DFT results

crystal, space group, system, functional, result, measured
BaMnTaN3, Pna2_1, -, DFT-r2SCAN, volume 16 Å³ per atom, -
ZrNb2O7, Cm, -, DFT-r2SCAN, volume 14 Å³ per atom, -
MgCrAs, P4/nmm, (111) face, DFT-r2SCAN, specific surface energy 0.8 J/m², -
CoPt2IrTe6, P-3m1, -, r2SCAN+rVV10, mass per unit volume 9.98 g/cm^3; energy relative to competing phases 41 meV atom⁻¹; E_coh 4.32 eV atom⁻¹, -
CrPoI, C2/m, -, DFT-r2SCAN, r²SCAN-calculated μ_0M_s 0.00 T, -
AuSb4P5, P2_1, -, r2SCAN+rVV10, mass per unit volume 5.86 g/cm^3; energy relative to competing phases 68 meV atom⁻¹; E_coh 3.24 eV atom⁻¹; N(EF) 0.15 per eV per atom, -
TiBN2, P2_1, -, DFT-r2SCAN, E_form -1.6 eV atom⁻¹, -
Cu2ZrGeO6, I4/mmm, -, DFT-r2SCAN, net magnetization 0.0 μB per atom, -
MgZnS2, Pna21, -, DD-RSH-CAM with spin-orbit coupling, computed difference between the lowest direct and fundamental band gaps (E_dir − Eg) in DD-RSH-CAM 0.00 eV, -
Nb3C2, Fddd, -, PBEsol+DMFT at 600 K with a fixed double counting, magnetic-ion contribution to the states at the poorer edge of the DMFT gap (0 if there is no gap or a wide band sets it) 0.00 %, -
hexagonal vanadium diboride, -, -, the RPA on the bulk modulus (on r2SCAN's orbitals), bulk modulus K calculated within the RPA 275 GPa, bulk modulus 322 GPa
Ag2TaXeF11, Cm, -, r2SCAN+rVV10, bulk elastic modulus 39 GPa, -
ZrCo3, R-3m, (11-23) surface, DFT-r2SCAN, specific surface energy 2.4 J/m², -
LaMoGa, Pnma, -, DFT-r2SCAN, mass per unit volume 7.64 g/cm^3; energy relative to competing phases 332 meV atom⁻¹; E_coh 4.26 eV atom⁻¹; N(EF) 0.62 per eV per atom, -
MnFe3N4, I-42m, -, DFT-r2SCAN, energy relative to competing phases 44 meV atom⁻¹; N(EF) 0.33 per eV per atom, -
K3CuSb2, P2_1, -, DFT-r2SCAN, net magnetization 0.0 μB per atom, -